Calculated properties

SrNiSeO6 in P312, no. 149
functional: revTPSS
calculated band gap Eg: 1.35 eV

bismuth telluride in R-3m, no. 166, at 2 GPa
functional: HSE06 hybrid DFT
calculated band gap Eg: 0.00 eV
experiment: Bi2Te3 (R-3m) at ambient pressure: band gap 0.13 eV (298 K)